Simulation summary

Sc2MgGe2 [P4/mbm, tetragonal]
functional: r2SCAN
density ρ: 4.47 g/cm^3
signed distance to the hull of all other phases (positive above): -15 meV per atom
crystal binding energy relative to isolated atoms: 4.27 eV/atom
density of states at the Fermi level: 0.28 per eV per atom

In27AsP26 [F-43m, cubic]
functional: r2SCAN+rVV10
density ρ: 4.79 g/cm^3
signed distance to the hull of all other phases (positive above): 1 meV per atom
crystal binding energy relative to isolated atoms: 3.44 eV/atom

antiperovskite Ca3SnO
functional: r2SCAN
density ρ: 3.79 g/cm^3
signed distance to the hull of all other phases (positive above): -60 meV per atom
crystal binding energy relative to isolated atoms: 4.28 eV/atom

Mn4OF6 [P42/nmc]
functional: r2SCAN+U
density ρ: 4.39 g/cm^3
signed distance to the hull of all other phases (positive above): 4 meV per atom